Crystal & Symmetry & Functional & Energy of mixing from NaAcPb2S4 and NaAcPb2Se4 in the I4/mmm structure [meV/atom] \\
\hline
NaAcPb2Se2S2 & No. 44 & r2SCAN+rVV10 & 7.340 \\